First-principles data

KCl3 [#2] was studied in DFT-HSE06, where its atomic volume equals 35 Å³/atom.
Within mTASK, Ge substituting for O in rutile SnO2 [P42/mnm] (25% Ge) (remark: doubtful) is found to have a refractive index at 589 nm of 2.521.
A neutral aluminum-on-titanium antisite defect (Al_Ti) in Ti2AlC [#166] (28-atom host supercell, chemical potentials taken from the elemental phases) was studied in PET-OMAD-S (machine-learned potential), where its defect formation enthalpy ΔHf equals 1.7 eV.
Within HISS, a (11-20) slab of CoCu6Al [#166] (d_slab = 8.0 Å) is found to have a calculated energy band gap of 0.0 eV.
A substitutional indium impurity at the tin site (In_Sn) in Zn2SnSe4 [#121] (1/5 substitution) was studied in DFT-r2SCAN, where its cell parameter a equals 5.656 Å, its cell parameter along the c axis equals 11.23 Å, its mean distance between the dopant and its 4 nearest neighbours equals 2.595 Å and its lattice volume change on a per-atom basis equals -0.689 %.
Ba8Bi5Se [#82] was studied in HSE12s, where its density of states within about 0.4 eV of the Fermi energy equals 0.613 states/eV per atom.
A substitutional indium impurity at the nickel site (In_Ni) in awaruite (Ni3Fe) (16.7% In-doped) was studied in PBEsol+DMFT, where its largest long-lived d-shell local moment in the paramagnetic state equals 2.481 Bohr magnetons and its largest equal-time local magnetic moment of any d shell equals 2.692 Bohr magnetons.
Within HISS, a (010) slab of Cs2AgVS4 [#70] (d_slab = 10.5 Å) is found to have a calculated energy band gap of 2.1 eV.
Within DFT-PBEsol, CsIBr2 [R-3m] is found to have an enthalpy of formation of -1.2 eV atom⁻¹.
Within DFT (LDA), a neutral silver-on-iodine antisite defect (Ag_I) (site 2 of 2) in AgGaBr2I2 [#1] (30 atoms per supercell) is found to have a calculated width of the largest electronic gap close to EF of 2.209 eV and a calculated E_LUMO − E_HOMO of 2.209 eV.
The (11-20) surface of RuCoCu2Al6 [P3m1] (4.1 Å film) was studied in DFT-PBEsol, where its workfunction equals 4.5 eV.
The (010) surface of K2BF6 [Cm] (7.8 Å film) was studied in DFT-HSE06, where its calculated energy band gap equals 0.0 eV.
A (101) slab of BaAlGeF [#129] (d_slab = 7.7 Å) was studied in PET-OMat-S (machine-learned potential), where its E_surf equals 0.6 J/m2.
The neutral phosphorus self-interstitial (P_i) in In2AlPAs2 [#164] (24-atom host supercell, chemical potentials taken from the elemental phases) was studied in LAK (remark: doubtful: it includes the strain energy of another functional's geometry), where its defect formation enthalpy ΔHf equals 0.5 eV.
Within DFT-r2SCAN, a (11-20) slab of Co2AuCu3Sn6 [#149] (d_slab = 10.6 Å) is found to have a density of states within about 0.2 eV of the Fermi energy of 0.629 states/eV per atom.
A neutral boron-on-nickel antisite defect (B_Ni) in Ni6BSn2 [#225] (36 atoms per supercell) was studied in DFT-r2SCAN, where its average nearest-neighbor outward relaxation at the defect site equals -0.904 Å and its largest atomic shift in the host crystal equals 0.904 Å.
Within DFT-r2SCAN, a neutral zirconium-on-iron antisite defect (Zr_Fe) in Zr2FeAl3 [#166] (24-atom host supercell, chemical potentials taken from the elemental phases) is found to have a defect formation enthalpy ΔHf of 1.0 eV.
A thin (0001)-oriented layer of Pt3Ag2 (ca. 12 Å thick, outermost platinum exchanged for nickel) was studied in DFT-HSE06, where its net spin moment equals 0.3 μB per atom.
Within MS1, a substitutional bismuth impurity at the selenium site (Bi_Se) in Cd3HgSe2Te2 [#35] (1/8 substitution) is found to have a calculated E_LUMO − E_HOMO of 0.000 eV.
Within DFT-r2SCAN, CuFe4NiO8 [#12] (remark: doubtful) is found to have a cell parameter a of 10.33 Å, a b-axis lattice constant of 5.902 Å, a cell parameter along the c axis of 5.866 Å and a conventional unit cell angle β of 124.1 °.
Within WC, Y8RuCu2 [#12] (remark: doubtful: it includes the strain energy of another functional's geometry) is found to have an enthalpy of formation of -0.1 eV atom⁻¹.
A freestanding sheet of Ga2SeS [#160] (N = 2 layers) was studied in rSCAN (remark: doubtful), where its valence band maximum below the vacuum level equals 5.8 eV.
NbRu3Co2Al4 [P4mm] was studied in r²SCAN+rVV10, where its density of states within about 0.4 eV of the Fermi energy equals 0.553 states/eV per atom.
Within PET-MAD-S 1.6 (machine-learned potential), W2PtPd3 [#25] is found to have an enthalpy of formation of -0.1 eV atom⁻¹.